monoclinic barium carbonate in P2_1/m, #11 was studied in r²SCAN, where its mean electronic relative permittivity equals 2.668 and its long-wavelength refractive index (mean over directions) equals 1.633. Experiment gives BaCO3 (witherite, Pnma) a refractive index of 1.6 (powder, pigment, direction-averaged).